Computed values

NbNiGe (space group P63mc) by DFT-r2SCAN → DOS within ~0.2 eV of E_F 0.537 states/eV per atom, isotropically averaged Drude plasma energy 2.725 eV, ω_p (basal plane) 1.369 eV, Drude plasma energy ħω_p along the c axis 4.305 eV, ρ_0λ averaged over transport directions 21.99 10⁻¹⁶ Ω m², (ρλ)_ab 79.55 10⁻¹⁶ Ω m²
ordered InSb0.25P0.75 (space group Pm-3m), at the lattice parameters of In4SbAs3 by SCAN+rVV10 → DOS within ~0.2 eV of E_F 0.586 states/eV per atom
cubic vanadium monocarbide, +3.38% [110]/[001] shear strain by DFT-HSE06 → DOS within ~0.2 eV of E_F 0.410 states/eV per atom, average v_F 6.325 10⁵ m/s, energy relative to the unstrained structure 5.688 meV per atom, τ_shear 6.737 GPa
Hf3Ge (space group Pm-3m) by DFT-PBEsol → DOS within ~0.2 eV of E_F 0.881 states/eV per atom, average v_F 3.771 10⁵ m/s, isotropically averaged Drude plasma energy 4.616 eV, ρ_0λ averaged over transport directions 11.20 10⁻¹⁶ Ω m²